* Si DB (back-bond neighbors: 1 Ge, 1 O, 1 Si) near the SiO2/strained Si0.5Ge0.5(001) interface (in-plane lattice constant of Si), 0.7 Å into the Si0.5Ge0.5 from interface 2, total charge 0, reaction: Si-H → bare Si + H on a nearby anion: RPBE (remark: one path at one site in one model; the same calculation in HSE06 missed its lab check) forward barrier 2.97 eV, reverse barrier 0.55 eV, reaction energy (final less initial state) 2.41 eV